First-principles data

When Ir on Zn's site in ZnInGaO4 [R3m] is calculated with DD-RSH-CAM, the Ir–O nearest-neighbour bond length for charge 0 is 1.99 Å and the off-centre displacement of the Ir atom at charge 0 is 0.41 Å. We ran DD-RSH-CAM on an Ir$_{Y}$ center in bixbyite Y$_{2}$O$_{3}$ (8a site, CN = 6 (O), d$_{avg}$ = 2.28 Å) and found that its Ir–O nearest-neighbour bond length for charge +3 is 1.93 Å, its off-centre displacement of the Ir atom at charge +3 is 0.00 Å, its Ir–O nearest-neighbour bond length for charge +2 is 1.99 Å, its off-centre displacement of the Ir atom at charge +2 is 0.00 Å, its Ir–O nearest-neighbour bond length for charge +1 is 2.03 Å and its off-centre displacement of the Ir atom at charge +1 is 0.00 Å.